[HSE06] BeCdHg3S5 in P1: energy of mixing from BeCd4S5 and BeHg4S5 in the I-4 structure = -0.117 meV/atom